Calculations on orthorhombic yttrium rhodium boride (YRhB4) in Pbam with r2SCAN yield a L* value of 71, a redness (a*) of 1, a CIELAB yellow-blue coordinate b* of -1 and a C* (CIELAB color) of 2. Calculations on Sb-121 Mossbauer data on rhombohedral titanium iron rhodium antimonide (Ti2FeRhSb2) in R3m with r2SCAN yield an average isomer shift relative to InSb of 2.68 mm/s. Calculations on CaCuZn2 in R3m with r2SCAN yield a fraction of daylight transmitted by a 10-nm-thick film of 46 %, a hyperbolic window width of 0.00 eV and an average interband contribution to Im(ε) in the 800–2500 nm range of 18. Calculations on orthorhombic cobalt iron fluoride (Co2FeF8) in Fmm2 with r2SCAN+U yield an effective mass of electrons of 9.30 m_e.